compound	space group	theory	result
tetragonal bismuth indium sulfide BiIn₂S₄	P4/nnc, no. 126	r²SCAN+rVV10	electron eff. mass (ab plane) 0.67 mₑ; conduction-band effective mass along c 0.39 mₑ
orthorhombic strontium hafnium nitride SrHf₄N₆	Cmcm, no. 63	r2SCAN	electron effective mass along the a axis 0.35 mₑ; effective electron mass in the b direction 1.1 mₑ; conduction-band effective mass along c 1.7 mₑ
rhombohedral cesium silver scandium fluoride Cs₂AgSc₃F₁₂	R3̄m, no. 166	r2SCAN	electron eff. mass (ab plane) 0.78 mₑ; conduction-band effective mass along c 0.67 mₑ
rhombohedral Br1 Mg2 P1	R3̄m, no. 166	r2SCAN	electron eff. mass (ab plane) 0.36 mₑ; conduction-band effective mass along c 0.31 mₑ
trigonal potassium calcium scandium bromide KCaScBr₆	P3̄1c, no. 163	r²SCAN+rVV10	electron eff. mass (ab plane) 22 mₑ; conduction-band effective mass along c 32 mₑ
K2BeF4	Pnma	r2SCAN	effective electron mass in the b direction 0.56 mₑ; conduction-band effective mass along c 0.56 mₑ; electron effective mass along the a axis 0.59 mₑ
trigonal rubidium protactinium uranium oxide Rb₃PaU₂O₉	P3̄m1, no. 164	r2SCAN	electron eff. mass (ab plane) 5.3 mₑ; conduction-band effective mass along c 6.6 mₑ
orthorhombic rubidium gadolinium manganese oxide RbGdMnO₃	Cmcm, no. 63	r²SCAN+U	electron effective mass along the a axis 0.48 mₑ; effective electron mass in the b direction 0.57 mₑ; conduction-band effective mass along c 0.60 mₑ
Ba3LaInO6	R-3c	r2SCAN	electron eff. mass (ab plane) 0.97 mₑ; conduction-band effective mass along c 0.55 mₑ
KBiMnCl6	P-31c	r²SCAN+U+rVV10	electron eff. mass (ab plane) 1.2 mₑ; conduction-band effective mass along c 5.4 mₑ
CdIn2F8	C2/m	r2SCAN	electron mass 6° off the [101̄] direction 0.42 mₑ; effective electron mass in the b direction 0.47 mₑ; effective electron mass at 22° to the ab-plane normal 0.49 mₑ
monoclinic lithium scandium uranium selenide Li₂Sc₂USe₆	C2/m, no. 12	r2SCAN	electron effective mass along the a axis 3.1 mₑ; effective electron mass in the b direction 3.2 mₑ
triclinic potassium silver platinum fluoride KAg₂PtF₈	P1̄, no. 2	r2SCAN	electron mass 11° off the [101] direction 47 mₑ
triclinic C₁₆H₉NO₂S	P1̄, no. 2	r²SCAN+rVV10	electron mass 22° off the [011̄] direction 1.6 mₑ; electron mass 21° off the [11̄0] direction 2.1 mₑ; electron mass 18° off the [111] direction 6.0 mₑ
Cs2UIBr5	I4mm	r²SCAN+U	electron eff. mass (ab plane) 8.3 mₑ; conduction-band effective mass along c 14 mₑ
rhombohedral cesium niobium fluoride CsNbF₆	R3̄, no. 148	r2SCAN	electron eff. mass (ab plane) 35 mₑ; conduction-band effective mass along c 37 mₑ
CsSmGeS4	P212121	r²SCAN+rVV10	effective electron mass in the b direction 0.55 mₑ; electron effective mass along the a axis 2.3 mₑ
triclinic C₁₀H₈N₆O₇	P1̄, no. 2	r²SCAN+rVV10	effective mass of electrons at an angle of 5° to the crystallographic a axis 2.5 mₑ; electron effective mass me* (19° off the b-axis) 14 mₑ; effective electron mass at 19° to the ab-plane normal 19 mₑ
C14H23NOSi	P-1	r²SCAN+rVV10	electron mass 17° off the [111] direction 1.0 mₑ; electron effective mass me* (9° off the b-axis) 1.3 mₑ; electron mass 23° off the [101̄] direction 1.7 mₑ
monoclinic potassium barium zinc oxide K₂BaZn₂O₄	C2/m, no. 12	r2SCAN	electron mass 20° off the [101] direction 0.33 mₑ; effective electron mass in the b direction 0.51 mₑ; electron effective mass along [101̄] 0.53 mₑ
C28H22N2Nd2O18	P-1	r²SCAN+rVV10	electron mass 28° off the [11̄0] direction 8.9 mₑ; electron mass 15° off the [111̄] direction 15 mₑ; electron mass 20° off the [111] direction 35 mₑ
trigonal Ba1 I1 O6 Tb1	P312, no. 149	r2SCAN	electron eff. mass (ab plane) 0.60 mₑ; conduction-band effective mass along c 0.64 mₑ
CsNaNpTe3	P21/m	r²SCAN+rVV10	electron mass 21° off the [101] direction 30 mₑ
orthorhombic Ba2 In1 Sb1 Te5	Pnma, no. 62	r²SCAN+rVV10	effective electron mass in the b direction 0.13 mₑ; electron effective mass along the a axis 0.29 mₑ; conduction-band effective mass along c 0.47 mₑ
rhombohedral potassium bismuth indium chloride KBiIn₂Cl₆	R3, no. 146	r²SCAN+rVV10	electron eff. mass (ab plane) 1.6 mₑ; conduction-band effective mass along c 0.77 mₑ
monoclinic rubidium barium mercury sulfide Rb₂BaHg₂S₄	C2/m, no. 12	r²SCAN+rVV10	effective electron mass in the b direction 0.23 mₑ; effective electron mass at 29° to the ab-plane normal 0.33 mₑ; electron mass 8° off the [101̄] direction 0.38 mₑ
monoclinic gold neptunium oxide AuNpO₅	C2/m, no. 12	r2SCAN	electron effective mass in a direction tilted 17 degrees from the c axis 12 mₑ; effective electron mass in the b direction 13 mₑ; electron eff. mass (17° off the (100) normal) 21 mₑ
tetragonal hafnium zirconium palladium antimonide Hf₂ZrPd₄Sb₄	I4̄2m, no. 121	r2SCAN	electron eff. mass (ab plane) 1.0 mₑ; conduction-band effective mass along c 0.68 mₑ
monoclinic nickel plutonium bromide NiPuBr₆	C2/m, no. 12	r²SCAN+U+rVV10	electron mass 3° off the [101̄] direction 6.3 mₑ
rhombohedral Am1 I1 Na2 O6	R3̄, no. 148	r2SCAN	electron eff. mass (ab plane) 5.5 mₑ; conduction-band effective mass along c 4.1 mₑ
Li3Sc3HfS8	R-3m	r2SCAN	electron eff. mass (ab plane) 0.62 mₑ; conduction-band effective mass along c 1.1 mₑ
monoclinic Cl2 Ni5 O12 Te4	C2/c, no. 15	r²SCAN+U+rVV10	effective electron mass in the b direction 6.7 mₑ